DFT results

formula	system	functional	remark	O 1s binding energy shift relative to the average inside the defect-free amorphous HfO2 [eV]
amorphous HfO2 on amorphous Al2O3	O atom (bonded to 3 Al at 1.74 to 1.85 Å; 2.4 Å from the defect's centre; 3.0 Å into the amorphous Al2O3 from the interface) at an O vacancy (charge 0; 1.9 Å into the amorphous Al2O3 from the interface) in a stack	r2SCAN ΔSCF on HSE06 geometries	atoms' shifts narrowly missed their lab check; one small model of the interface; the band offset between the layers probably has the wrong sign	0.78